Calculated properties

| formula | space group | system | method | remark | result |
|---|---|---|---|---|---|
| 4H-SiC | P63mc | P on Si's site next to a vacancy of Si, on the hexagonal site of Si and the quasi-cubic site of Si, net spin 3 μB at charge 0 and 2 μB at charge -1, in a metastable form at charge -1 | r²SCAN | the spin is unsure; such energies were too low in their lab check | vertical emission energy for radiative electron capture at charge state 0 0.91 eV; vertical photoionisation energy for electron release from charge state -1 1.43 eV; vertical emission energy for recombination of a valence band hole with the defect in charge state -1 1.18 eV; vertical optical transition energy for hole ionization at q = 0 1.70 eV |
| BN | F-43m | Mg on B's site next to Mg on B's site, charge -1, spin 1/2, about C2v symmetry, nucleus: B with 4 N at 1.53 to 1.58 Å, 4.05 Å from the atom with the most spin, mean of 2 alike | HSE06 | in a test radical the isotropic part was over 25% off the all-electron value | isotropic ¹¹B hyperfine coupling constant -2.19 MHz; A_dip(¹¹B) (A∥ = A_iso + 2A_dip) 1.02 MHz |
| clean rutile TiO2(110) surface | - | ligand transfer O* + Hhfac → O-H* + hfac*, which hands hfac to a top Ti atom (originally bonded to 5 O), 1.15 nm² surface cell | rev-vdW-DF2//r2SCAN+rVV10 | not checked against measurements; sensitive to the slab's thickness | ΔE‡ relative to the adsorbed state 0.19 eV; saddle-point energy relative to the separated reactants -0.79 eV; activation barrier in the reverse direction 0.24 eV; overall barrier (largest rise from any state to a later one) 0.19 eV |
| Ga3AlP4 | P-43m | Co on Al's site, an ordered alloy | DD-RSH-CAM | less sure for a partly filled d or f shell; this method missed its lab check | acceptor level (0/1-) above Ev 0.24 eV; acceptor level (0/1-) below Ec 2.13 eV |
| polar orthorhombic (Pca21) HfO2 with La on 3.12% of the cation sites and V on 3.12% of the cation sites | - | no applied stress, Hf30LaVO64 quasirandom supercell (one configuration), homogeneous reversal via polar-spacer layer interchange | HSE06 on r2SCAN+rVV10 geometries | another path to the same state is lower | computed band gap (at the transition state) 3.49 eV |
| gas-phase formation of WH(O)F3 and SiHCl2F from WOF4 and SiH2Cl2 via ligand exchange | - | - | ωB97X-D3(BJ) | - | r(W–H) for the bond formed in the first product 1.71 Å; Mayer bond order of the new W-H bond in the first product 0.94; Hirshfeld partial charge on the W atom of the first product 0.90 e; distance between the newly bonded Si and F atoms in the second product 1.59 Å; BO_Mayer(Si–F) of the new bond in product 2 1.15; Si Hirshfeld charge (product 2) 0.43 e |
| elemental silicon | - | substitutional In atom next to a substitutional Te atom (In(Si)–Te(Si)), charge 0, spin 1/2, about C3v symmetry, nucleus: Si with 3 Si at 2.33 to 2.34 Å and 1 Te at 2.61 Å, with the most spin, mean of 3 alike | DD-PBE0 on HSE06 geometries | the cell is far too small for this state; the isotropic part lacks core polarization | ²⁹Si isotropic hyperfine coupling constant -9.35 MHz; A_dip(²⁹Si) (A∥ = A_iso + 2A_dip) -8.14 MHz |
| amorphous In-Ga-Zn-O (In:Ga:Zn = 2:3:1) | - | In atom (bonded to 5 O; 3.97 Å from the defect) at an O vacancy holding one H (charge -1; as H on metal; the missing O was bonded to 2 In, 1 Ga and 1 Zn; nearest metals In at 1.7 Å, Zn at 2.2 Å, Ga at 2.3 Å, In at 3.1 Å and Ga at 3.4 Å) | r²SCAN | not checked against measurements; a learned potential made the glass; it may ionize in a larger cell; metals trap two of the electrons, and in HSE06 such forms are almost never as stable as charge +1; without the cell's charged background, about 0.2 eV higher per unit of positive charge; with the core hole its sign may differ | initial-state indium 1s core-electron binding energy minus its mean value in the film without defects 0.22 eV; defect-induced initial-state shift in the In 1s binding energy of the same atom 0.29 eV |
| amorphous In-Ga-Zn-O (In:Ga:Zn = 3:1:1) | - | Ga atom (bonded to 4 O; 3.64 Å from the defect) at interstitial H (charge -1; as H on metal; nearest metals In at 1.7 Å, Ga at 2.4 Å, Ga at 2.9 Å, In at 2.9 Å and In at 3.2 Å) | r²SCAN | not checked against measurements; a learned potential made the glass; usually not the lowest form at this charge; without the cell's charged background, about 0.2 eV higher per unit of positive charge; with the core hole its sign may differ | initial-state gallium 1s core-electron binding energy minus its mean value in the film without defects -0.04 eV; defect-induced initial-state shift in the Ga 1s binding energy of the same atom -0.11 eV |
| bare rutile SnO2(110) | - | ordered monolayer of the amine C10H6F17N (R-NH2 → RNH2*, R = 1H,1H,2H,2H-perfluorodecyl), 2.33 molecules per square nanometre, with 1 in the computational cell | BEEF-vdW on rev-vdW-DF2 geometries | not checked against measurements; sensitive to the slab's thickness | energy of reaction per attached molecule starting from the unfunctionalised substrate and the gas (negative if downhill) -2.35 eV |
| gas-phase protolytic ligand exchange between ReCl5 and (CH3)2NNH2 forming Re(CH3N(CH3)NH)Cl4 and HCl | - | - | transition-state theory with Eckart tunneling on r2SCAN-D4//ωB97X-D3(BJ) | the same calculation in ωB97M-V missed its lab check on rates; overstated, as the saddle lies below the reactants; strong spin-orbit coupling is left out | log10 of the high-pressure-limit rate constant (cm³ molecule⁻¹ s⁻¹) at 100 °C -9.5; log10 of the high-pressure-limit rate constant (cm³ molecule⁻¹ s⁻¹) at 200 °C -9.5; log10 of the high-pressure-limit rate constant (cm³ molecule⁻¹ s⁻¹) at 300 °C -9.8; log10 of the high-pressure-limit rate constant (cm³ molecule⁻¹ s⁻¹) at 400 °C -10.4 |
| 2H-MoTe2 | P63/mmc | Ge on Mo's site | DD-RSH-CAM | not converged with the cell's size | donor level (1+/0) above Ev 0.26 eV; donor level (1+/0) below Ec 0.88 eV; acceptor level (0/1-) above Ev 0.60 eV; acceptor level (0/1-) below Ec 0.54 eV |
| C-type scandium sesquioxide | - | O-site vacancy next to the H interstitial (V(O)–H(i)), charge -1, C1 symmetry, local vibrational mode: the 2nd highest of 3 | PBEsol at r2SCAN's lattice | - | harmonic mode frequency ω (80-site supercell, Brillouin zone sampled at one point) 971 cm⁻¹ |
| gaseous Hf(OH)3 | - | name: trihydroxohafnium | binary-encounter-Bethe (BEB) theory on G0W0 levels//ωB97X-D3(BJ) | not checked against measurements | Maxwellian EII rate coefficient at kT_e = 2 eV 9.9e-16 m³/s; Maxwellian EII rate coefficient at kT_e = 3 eV 4.7e-15 m³/s; Maxwellian EII rate coefficient at kT_e = 5 eV 2.1e-14 m³/s; Maxwellian EII rate coefficient at kT_e = 10 eV 8.8e-14 m³/s |
| trisilylamine adsorbed on hydroxylated monoclinic HfO2(001), with 7.6 bridging OH per nm² | - | molecular adsorbate, areal density 0.95 nm⁻² | RPBE-D3//r2SCAN+rVV10 | not checked against measurements | adsorption energy E_ads (negative = exothermic) -0.55 eV |
| parallel-stacked heterobilayer of SnS2 on GaS sliding from the AbbA BcA to the AbbA CaB configuration | - | stacking listed bottom to top, anions in uppercase, layers strained to a common in-plane lattice constant | optB86b-vdW | not checked against measurements | peak interlayer shear stress (out of AbbA BcA stacking) 313 MPa |
| the reaction SiH3N(CH3)2* → N(CH3)2* + SiH3* on Co/Si-terminated CoSi(100) precovered with 1.9 (EtCp) per nm² | - | 1.56 nm² cell | rev-vdW-DF2 | this method missed its lab check on clean surfaces' barriers; only an estimate, as no saddle converged; the clean surface's cell may differ in width | transition-state energy relative to that on the clean surface, both referenced to the gas phase 0.44 eV |
| clean (001) face of TiSi2 in the C54 structure | - | Ti atom (bonded to 4 F, and to 2 Si of the surface) of intact adsorbed TiF4, coverage 0.64 × 10¹⁴ cm⁻² | RPBE ΔSCF on r2SCAN+rVV10 geometries | its lab check passed, but had no case like this; the thin slab distorts; the surface is metastable, as it has a lower form; its calibration, in a metal, may not carry over; less sure for a transition metal in a compound | Ti 2p3/2 BE (vs. EF, one-point calibration to experiment) 455.57 eV |
| cubic gallium(III) antimonide | F-43m | lattice Sb atom given an initial recoil energy, E_PKA = 15.7 eV, one run, T = 0 K, 144 atoms, CN = 4 (Ga), initial velocity along [0.17 -1 0.01], 48° off the PKA→bonded neighbor vector, impact parameter b = 1.8 Å to Ga 4.8 Å ahead | r2SCAN molecular dynamics | - | potential energy relative to the perfect crystal at 78.28 fs 8.45 eV; potential energy relative to the perfect crystal at 120.02 fs 10.87 eV; potential energy relative to the perfect crystal at 172.52 fs 11.35 eV; potential energy relative to the perfect crystal at 255.02 fs 12.76 eV; potential energy relative to the perfect crystal at 382.52 fs 11.33 eV; potential energy relative to the perfect crystal at 577.52 fs 9.83 eV |
| polar orthorhombic (Pca21) Hf0.5Zr0.5O2 with Ti on 12.5% of the cation sites | - | (111) film at -2% biaxial strain, one quasi-random Hf14Zr14Ti4O64 cell, uniform polarization reversal with the polar and spacer layers swapping roles | r2SCAN+rVV10 | not checked against measurements | transition-state energy for polarization switching, relative to the initial polar state 45.4 meV per formula unit; energy of the switched state relative to the initial state, with the dopant sites unchanged -0.6 meV per formula unit; switched charge density along c divided by two (Ps) 59.5 μC/cm2; out-of-plane spontaneous polarization 35.5 μC/cm2 |
| α-Al2O3 | R-3c | Os on Al's site, charge -2, spin 1/2, about C1 symmetry, nucleus: O with 4 Al at 1.84 to 2.05 Å, 4.78 Å from the atom with the most spin | DD-PBE0 on HSE06 geometries | this charge is never the stable one | Fermi contact hyperfine coupling a_iso of ¹⁷O -9.34 MHz; ¹⁷O dipolar hyperfine coupling T (A∥ = a_iso + 2T) -1.13 MHz; CQ(¹⁷O) 3.83 MHz; spin-up minus spin-down electron count in the atom's Voronoi cell 0.007 electrons |
| unfunctionalized GaN(10-10) | - | ordered monolayer of the thiol C6H6S (R-SH → RS* + H*, R = phenyl, H* on a surface anion), 3.04 molecules per square nanometre, with 1 in the computational cell | optB88-vdW on rev-vdW-DF2 geometries | not checked against measurements | energy of reaction per attached molecule starting from the unfunctionalised substrate and the gas (negative if downhill) -3.20 eV |
| splitting of surface-bound HCN into surface-bound CN and H on the Al/Ir-terminated (110) face of IrAl already carrying 15.6 adsorbed aluminum atoms per square nanometer | - | surface cell area 1.02 nm² | harmonic transition-state theory on optB88-vdW//rev-vdW-DF2 | the same calculation in rev-vdW-DF2 missed its lab check on clean surfaces' barriers | log10 of the forward rate constant in s⁻¹ at 200 °C -5.7; log10 of the forward rate constant in s⁻¹ at 300 °C -2.4; log10 of the forward rate constant in s⁻¹ at 400 °C -0.1; log10 of the reactive uptake coefficient per gas-surface collision at T = 300 °C -3.8 |
| RuOF4 adsorbed on O-precovered Ru(0001) with 9.8 O atoms per nm² | - | surface cell area 1.02 nm² | rev-vdW-DF2 | the layer rearranges into a higher form than its reference, and a lower one may exist | net charge of the adsorbed species by Bader analysis -1.37 e; work-function difference between the surface with and without the adsorbate 1.03 eV; highest unscaled harmonic adsorbate frequency ω_max 628 cm⁻¹ |
| adsorbate-free Mo(110) | - | band of the symmetric Mo-C stretch of CH2 bonded to C and two Mo (mixed with the skeletal bend at CH2 bonded to C and three Mo; one mode per cell) at the reacting site after the step Et* → CH2=CH2* + H* (earlier: Et is adsorbed alone), cell area 1.1 nm² | PBEsol | the product may have lower forms | average bond length for the stretching mode 2.191 Å |
| Br-covered InP(110) at a coverage of 2.7 Br atoms/nm², starting from the clean surface | - | reaction Br(g) → Br(surface), 1.47 nm² surface cell | HSE06//r2SCAN+rVV10 | r2SCAN+rVV10 missed its lab check on metals; a rebuilt layer, which a real surface needn't reach | integral reaction energy at this coverage, averaged from zero coverage -2.70 eV |
| a-In-Ga-O (cation ratio In:Ga = 3:1) | - | H atom (neighbours Ga at 1.54 Å (which has 3 O); nearest O at 2.26 and 2.53 Å) at an O vacancy with one H 3.9 Å away (charge 0; as H on metal; the missing O was bonded to 1 In and 2 Ga; the metals nearest to the vacant site are Ga at 1.4 Å, In at 2.2 Å, In at 2.5 Å, In at 2.6 Å and In at 3.6 Å) | r²SCAN | a learned potential made the glass; this form is never the stable one in HSE06 | s-projected atomic spin population (PAW sphere) 0.005 electrons |
| MgO | Fm-3m | interstitial Na, charge +1, no free-carrier scattering, 1e20 defects/cm³ | HSE06 (partly with r2SCAN force constants) + T-matrix and Boltzmann transport | the same calculation in r2SCAN missed its lab check on dopants that give free carriers; the defect's scattering is probably a little low | mean phonon-defect scattering rate at 2 THz (force-constant perturbation only) 1300 ns⁻¹; mean phonon-defect scattering rate at 3 THz (force-constant perturbation only) 400 ns⁻¹; mean phonon-defect scattering rate at 4 THz (force-constant perturbation only) 390 ns⁻¹; mean phonon-defect scattering rate at 6 THz (force-constant perturbation only) 330 ns⁻¹; mean phonon-defect scattering rate at 8 THz (force-constant perturbation only) 180 ns⁻¹; mean phonon-defect scattering rate at 12 THz (force-constant perturbation only) 300 ns⁻¹ |
| amorphous In-Ga-Zn-O (In:Ga:Zn = 1:2:1) | - | O atom (neighbours Ga at 1.85 Å (which has 5 O), Zn at 1.93 Å (5 O), In at 2.06 Å (6 O)), quenched structure 8, no defects, broadening of 1 eV, energy axis shifted so the ZnO peak matches experiment | r2SCAN with a full core hole | not checked against measurements; a learned potential made the glass | maximum cross-section σ_max of the 1st of 2 O K-edge absorption peaks 1.07 Mb; O K-edge XAS peak cross-section (peak 2 of 2) 0.40 Mb |
| polar orthorhombic (Pca21) Hf0.5Zr0.5O2 with Ho on 18.8% of the cation sites and compensating vacancies on 4.69% of the O sites | - | stress-free, one quasi-random Hf13Zr13Ho6O61 cell | LDA | the polar phase is strongly distorted; a more distorted form of the stress-free polar phase is lower | average clamped static dielectric constant 34.1; clamped static relative permittivity along a (long axis) 22.8; ε22^S (static) 25.6; ε33^S (static, polar axis c) 53.8 |
| tetragonal elemental tantalum | P42/mnm | substitutional Be atom (Be(Ta)), lowest-energy inequivalent site | r²SCAN | not checked against measurements | Be defect formation energy (reference: elemental bulk Be) 0.44 eV |
| β-Si3N4(10-10) with 4.5 NH2 and 4.5 NH per nm² | - | band of the symmetric C-H stretch of CH3 bonded to N (the lower in wavenumber of 2 such; one mode per cell) at the reacting site after the step N-H* + Hf(NMe2)4 → N-Hf(NMe2)3* + HNMe2, 1.3 nm² cell | rev-vdW-DF2 | such values missed their lab check in r2SCAN+rVV10; the product may have lower forms | harmonic vibrational wavenumber ν̃ 2784 cm⁻¹ |